First-principles data

Formula, Case, Method, Remark, Initial-state part of the Cl 2p3/2 shift (relative to Cl bonded to Si in gaseous SiMe3Cl) [eV]
hydroxylated hexagonal La2O3(0001) surface at a coverage of 10.0 OH nm⁻², "Cl atom (bonded to 2 La of the surface; accepting 3 H bonds from O) of reacted SiMe3Cl (split into C3H9Si (on O) and Cl (on La)), coverage 0.83 × 10¹⁴ cm⁻²", r2SCAN ΔSCF on r2SCAN+rVV10 geometries, "not checked against measurements; one of several forms of this termination; the surface is metastable, as it has a lower form; other products may be lower", -2.37